Simulation summary

Formula & Symmetry & Case & Theory & Average lattice thermal conductivity at 300 K [W m-1 K-1] & in-plane (⊥ c) lattice thermal conductivity at 300 K [W m-1 K-1] & c-axis component of the lattice thermal conductivity tensor at 300 K [W m-1 K-1] & Directionally averaged lattice thermal conductivity at 300 K without isotope scattering [W m-1 K-1] \\
\hline
GaAl3N4 & P3m1 & -1.2% uniaxial strain along [0001] & PET-MAD-S 1.6 (machine-learned potential) & 144.9 & 176.1 & 82.71 & 150.3 \\